| Compound | Space group | Theory | Remark | Result |
|---|---|---|---|---|
| Co2BO3F | R-3c | hybrid DFT (HSE06) | not the ground state | G_VRH 17.18 GPa; E_VRH 48.36 GPa; elastic stiffness c11 168.9 GPa; elastic stiffness c12 88.46 GPa; elastic stiffness c13 64.34 GPa; elastic stiffness c33 84.28 GPa |
| Mn3NiAl4 | Fmmm | PET-OMat-S (machine-learned potential) | - | G_VRH 66.71 GPa; E_VRH 168.1 GPa; highest Gamma-point phonon wavenumber of the calculated cell 375.8 cm^-1; Poisson's ratio (Hill) 0.260; speed of sound (longitudinal, polycrystalline) 6.160 km s⁻¹; transverse acoustic velocity v_T in polycrystalline form 3.510 km s⁻¹ |